{"formula": "m-ZrO2", "case": "oxygen-site nitrogen paired with zirconium-site niobium, charge +1, spin 1/2, on the O site with 3 Zr at a mean 2.09 Å, about C1 symmetry, nucleus: Zr with 6 O at 2.06 to 2.25 Å and 1 N at 2.19 Å, 2.19 Å from the atom with the most spin", "xc": "hybrid DFT (HSE06)", "remark": "this charge is never the stable one", "spin density integrated over the atom's Voronoi cell [electrons]": 0.001, "s-orbital spin population in the atom's PAW sphere [electrons]": -0.002, "d-orbital spin population in the atom's PAW sphere [electrons]": -0.003, "f-electron spin density integrated over the atomic PAW sphere [electrons]": 0.001}
{"formula": "a shorted capacitor of wurtzite Al0.86Sc0.14N (0001) between N-ended VN(111) electrodes", "case": "8 cation planes thick, ordered alloy with zigzag chains of the rarer cation, rock-salt VN strained to fit the film, abrupt single-domain model, at the interface that the polarization points toward", "xc": "r2SCAN+rVV10", "remark": "not checked against measurements; an electrode reconstructed", "interfacial separation (outermost film cations to first electrode plane) [Å]": 1.87, "electrode rumpling (first atomic layer) [Å]": 0.21, "total Bader charge in the interface-side half of the electrode slab [e/nm²]": -6.72, "average atoms-in-molecules (AIM) charge q(N) of the film's outermost nitrogen [e]": -2.28, "height of the film's outermost N atom relative to its last cation plane [Å]": -0.50}
{"formula": "reaction SiH3CH3* → SiH2CH3* + H* on Si-terminated CoSi2(111) precovered with 2.7 Me-amd per nm²", "case": "1.49 nm² cell, Me-amd: N,N'-dimethylacetamidinate", "xc": "RPBE//rev-vdW-DF2", "remark": "the layer has a lower arrangement that the search missed; counts from the reactant's rearranged layer; the top may be too high, as its layer is in a higher form than the reactant's", "E_TS relative to the gas-phase reactant [eV]": 1.80}
{"formula": "α-Al2O3", "sg": "R-3c", "case": "aluminum-site gallium paired with interstitial hydrogen, spin magnetic moments of 1 and 0 μB in charge states -2 and -3, respectively, metastable in charge state -3", "xc": "DFT (r2SCAN)", "remark": "the pair isn't bound at some charges; one charge would lose its carrier to a band; from an extrapolated curve; such barriers missed their lab check, and real ones can be far lower", "Marcus barrier for conduction-band electron capture by the -2 charge state [eV]": 0.41}
{"formula": "the aqueous equilibrium [Cr(H2O)6]³⁺ + I⁻ ⇌ [CrI(H2O)5]²⁺ + H2O", "xc": "r2SCAN-D4/SMD//B3LYP-D4 with no outer waters", "remark": "the same calculation in ωB97M-V/SMD missed its lab check; the method's mean absolute error on like measurements is 10.1 log units", "base-10 logarithm of the binding constant K at 25 °C": 4.7}
{"formula": "the reaction NiCp(NO)* → Ni(NO)* + (Cp)* on Ni(111)", "xc": "rev-vdW-DF2", "remark": "this method puts whole depositions too far uphill; a ligand is bound by another atom than usual", "Δ_rE for separately adsorbed species [eV]": -0.12}
{"formula": "GaN", "case": "gallium-site tin paired with a gallium monovacancy, lowest-energy configuration for each charge state", "xc": "DD-r2SCAN", "remark": "not checked against measurements", "relaxation volume for q = -1, E_F at the VBM [Å³]": 8.0, "relaxation volume (charge state -1, electron reservoir at the CBM) [Å³]": 2.0, "linear strain dependence of the formation energy under in-plane biaxial tension on (001), defect charge -1, Fermi level pinned at the valence band edge [meV/%]": -168, "rate of change of the formation energy with uniaxial-stress tensile strain along [100], q = -1, Fermi energy at the valence band edge, lowest value over orientations [meV/%]": -75, "maximum strain derivative of the defect formation energy over orientations, uniaxial tension along [100], charge state -1, Fermi level at the VBM [meV/%]": -44}
{"formula": "otherwise uncovered (10-10) surface of In0.25Ga0.75N", "case": "reaction NH3(g) + CH3* → NH2* + CH4(g) (exchange with a surface group; the molecule's H atom bonds to the surface group's C atom, and the rest of the molecule stays on the surface) at a surface Ga atom, next to an H-covered N atom, in-plane cell area 1.39 nm²", "xc": "rev-vdW-DF2//r2SCAN+rVV10", "remark": "not checked against measurements; a higher saddle may lie on the way; one random arrangement of the alloy; the barrier may be largely the molecule's release from another site; the saddle covers only a later part of the step; the saddle covers only part of the step", "E_a,rev (from adsorbed products) [eV]": 0.61}
{"formula": "wurtzite-structured AlN(0001) thin film with ruthenium (0001) top and bottom electrodes shorted together", "case": "8 cation planes thick, hcp Ru strained to fit the film, abrupt single-domain model, with 1/3 N added for each outermost cation at its top interface, polarized away from the top interface, planes counted from the interface that the polarization points away from", "xc": "r2SCAN+rVV10", "remark": "not checked against measurements", "Fermi-level density of states of cation layer 7 [per eV per cation]": 0.0036, "Fermi-level density of states of cation layer 8 [per eV per cation]": 0.013}
{"formula": "RhCl(PF3)2* dissociation into RhCl(PF3)* and PF3* on Rh(100)", "xc": "r2SCAN+rVV10//rev-vdW-DF2", "remark": "this method puts whole depositions too far uphill; a bond is so stretched that an adsorbate may be little more than its pieces", "Δ_rE for separately adsorbed species [eV]": -0.18}
{"formula": "amorphous In-Zn oxide (In:Zn = 1:5)", "case": "O atom (bonded to 4 Zn at 1.91 to 2.11 Å), defect-free, quenched sample 4", "xc": "HSE06 on r2SCAN geometries", "remark": "such values missed their lab check; a learned potential made the glass", "¹⁷O quadrupole coupling C_Q (eQV_zz/h) [MHz]": 3.91}
{"formula": "bixbyite In2O3", "sg": "Ia-3", "case": "Hg on In's site, on the In site with 6 O neighbours at a mean 2.19 Å, net spin 0 μB at charge +1 and 1 μB at charge 0", "xc": "hybrid DFT (HSE06)", "configuration coordinate displacement ΔQ for the +1/0 transition [amu^½ Å]": 2.10, "maximum displacement of any atom between the q = +1 and q = 0 geometries [Å]": 0.18}